First-principles data

formula  space group  functional  remark  result  experiment
Na2Hf(OH)6  R-3  r2SCAN+rVV10  -  elastic shear modulus 25.0 GPa; E-modulus 61.4 GPa; Poisson ratio (ν) 0.23; mass density 3.84 g cm⁻³; K 37.0 GPa; universal anisotropic index 0.34  -
PdPt6Cu  Fm-3m  r²SCAN  -  E_f -0.09 eV atom⁻¹  -
C2H10Cr2N2O7  C2/c  r2SCAN+U+rVV10  -  dE_g/dP -31.5 meV/GPa; calculated V(dE_g/dV) 0.88 eV; calculated dE_g^dir/d ln V 0.59 eV; K 28.0 GPa  -
NiPd4Pt3  I4/mmm  r²SCAN  -  magnetization M 0.34 μ_B/atom  -
RbNaBi2O4  C2  r2SCAN + SOC  -  SOC-induced valence-band spin splitting 0.00 meV; valence-band spin-splitting coefficient α 0.06 eV Å; conduction-band spin splitting 97 meV  -
Y3Mg3CuAgAl  P-6  r²SCAN  -  density of electronic states at εF 0.72 per eV per atom  -
K3TbGe3O8(OH)2  Pnma  r2SCAN shifted to the HSE06 gap  -  long-wavelength index of refraction 1.63; electronic contribution to the dielectric constant 2.67; index of refraction n for 589 nm light 1.65; optical anisotropy Δn in the long-wavelength limit 0.036; Δn(589 nm) 0.038; Abbe's number 52  -
Gd2(SO4)3  R-3c  r²SCAN  -  occupation n_2p per O atom 4.9; VBM-referenced center of mass of the occupied O 2p partial DOS -2.62 eV  -
Tb2ReB6  Pbam  r²SCAN  -  total DOS at the Fermi energy calculated with SOC 0.18 per eV per atom  -
CuBeGaSe3  Cm  r²SCAN  -  occupation n_3d per Cu atom 9.8; VBM-referenced center of mass of the occupied Cu 3d partial DOS -1.92 eV; occupation n_4s per Ga atom 1.1; VBM-referenced center of mass of the occupied Ga 4s partial DOS -8.07 eV; occupation n_4p per Ga atom 1.7; occupation n_4p per Se atom 4.5  -
Na2IrTeO6  R3  r²SCAN  -  me* in the ab plane 7.4 m_e  -
Ca3Ni6IrB2  R-3m  r²SCAN  -  ratio of absorption cross-section to particle volume for a small sphere suspended in water at wavelengths of 400 to 700 nm 20 μm²/μm³; ratio of absorption cross-section to particle volume for a small sphere suspended in water at wavelengths of 700 to 1350 nm 4.9 μm²/μm³  -
Ca4BiS2  Cmcm  r2SCAN+rVV10 shifted to the HSE06 gap  -  long-wavelength index of refraction 2.92; electronic contribution to the dielectric constant 8.52; index of refraction n for 589 nm light 2.57; optical anisotropy Δn in the long-wavelength limit 0.225; Δn(589 nm) 0.325; lowest photon energy with direct absorption coefficient α_dir ≥ 1 μm⁻¹ 0.89 eV  -
ZnScGaO4  Imma  r²SCAN  -  Sc NQCC (absolute value) 12.2 MHz; highest nuclear quadrupole resonance frequency of scandium 2.39 MHz; zz component of the Ga electric-field-gradient tensor in its principal axis system 1.00 ×10²¹ V/m²; Ga quadrupolar asymmetry parameter ηQ 0.04; Ga NQCC (absolute value) 4.15 MHz; highest nuclear quadrupole resonance frequency of gallium 2.08 MHz  -
Ca3GaAs3  Pnma  r²SCAN  -  E above hull 0.0 meV atom⁻¹; cohesive energy Ec 3.73 eV atom⁻¹; mass density 4.01 g cm⁻³  density 4.02 g/cm³ (orthorhombic, calculated from X-ray cell)
calomel (mercurous chloride)  -  r2SCAN+rVV10 shifted to the HSE06 gap  -  lowest photon energy with direct absorption coefficient α_dir ≥ 1 μm⁻¹ 3.93 eV; calculated absorption threshold measured from the band-gap energy 0.63 eV; lowest photon energy with direct absorption coefficient α_dir ≥ 10 μm⁻¹ 3.96 eV; coefficient of direct absorption for 589 nm light 0.00 per μm; ideal PCE at 0.5 μm absorber thickness (direct transitions only) 0.0 %  -
Rb2CoI4  P2_1/m  r2SCAN+U+rVV10  -  average QTAIM charge of Rb 0.84 e; average QTAIM charge of Co 0.87 e; average QTAIM charge of I -0.64 e  -
CsCrP2Se5S2  C2  r2SCAN+rVV10 shifted to the HSE06 gap  -  long-wavelength index of refraction 2.43; electronic contribution to the dielectric constant 5.92; index of refraction n for 589 nm light 2.65; optical anisotropy Δn in the long-wavelength limit 0.243; Δn(589 nm) 0.361; lowest photon energy with direct absorption coefficient α_dir ≥ 1 μm⁻¹ 2.67 eV  -
CaIrPd  Imma  r²SCAN  -  elastic shear modulus 61.4 GPa; E-modulus 161 GPa; Poisson ratio (ν) 0.31; mass density 10.3 g cm⁻³; K 138 GPa; universal anisotropic index 0.34  -
Cu4Zn3  R-3  r²SCAN  -  width of the hyperbolic frequency range 0.00 eV; average interband dielectric loss factor ε″ over the 800–2500 nm band 2.5  -
Mg6In2N  Fm-3m  r²SCAN  metallic, and in good metals electrons carry most of the heat  electronic thermal conductivity LσT at room temperature (Wiedemann–Franz) 49 W/m-K; ratio of bulk modulus to shear modulus 2.37; longitudinal sound velocity 4.80 km s⁻¹; shear wave velocity 2.50 km s⁻¹; Debye-averaged speed of sound 2.79 km s⁻¹; Debye temp. 311 K; κL,min 0.76 W/m-K  -
PuBr2F  P6_3/mmc  r2SCAN+rVV10  -  effective DOS Nv (T = 300 K) 1.5e+21 per cm³; energy offset ΔE to the next same-spin valence band 0.00 eV; separation of the valence-band edges of the two spin channels 1.71 eV  -
Tutton salt Rb2Cu(SO4)2·6H2O  -  r²SCAN  -  m*_DOS (electrons) 14 m_e; conduction-band effective DOS at room temperature 1.3e+21 per cm³; energy separation to the next conduction band of the same spin 0.00 eV; energy of the opposite-spin conduction band minimum above the CBM 3.06 eV; hole DOS effective mass 13 m_e; effective DOS Nv (T = 300 K) 1.2e+21 per cm³  -
Ca2Mg2PuN4  C2/m  r²SCAN  -  minimum magnesium–nitrogen bond distance d_min 2.11 Å; minimum plutonium–nitrogen bond distance d_min 2.35 Å; minimum calcium–nitrogen bond distance d_min 2.48 Å  -